DFT results

Formula, Symmetry, System, Functional, Remark, Result
RuTiV2O8, Cm, on the lattice of HfTiV2O8, DFT (PBE), -, magnetic moment 0.03 μB per atom
Ru2NiGe2Si, P3m1, at 6 GPa, DFT (PBEsol), -, lattice constant a 4.133 Å; lattice constant c 5.115 Å; density 9.526 g/cm³; mean distance to the nearest neighbour 2.483 Å; shortest distance from Ge to its first shell of neighbours 2.464 Å; longest distance from Ge to its first shell of neighbours 2.982 Å
Cd₃STe₂, "I4/mmm, #139", -, PET-OMat-S (machine-learned potential), -, volume 26.7 Å³ per atom
Sc₂AlGaSiO₈, "Cm, #8", -1% biaxial strain in the (010) plane, DFT (PBEsol), -, calculated band gap 3.69 eV
ordered ZnTe₀.₇₅S₀.₂₅, "Cm, #8", -, PET-OMat-S+D3(BJ) (machine-learned potential), -, bulk modulus 53 GPa
titanium tantalum silicide (TiTaSi₂), "P6̄m2, #187", +2.4% uniaxial strain along [001], MACE-MPA-0 (machine-learned potential), -, lowest optical phonon at the zone centre (negative if imaginary) 112.0 cm⁻¹
Ga₆Al₂NP₇, "Pm, #6", -, GFN1-xTB (tight binding), without LO-TO splitting, highest zone-center phonon 407 cm⁻¹
BiSb₃SeTe₅, "Cm, #8", -3% biaxial strain in the (001) plane, r²SCAN+D3(BJ), -, longest distance from Te to its first shell of neighbours 3.218 Å; strain normal to the (001) plane 3.224 %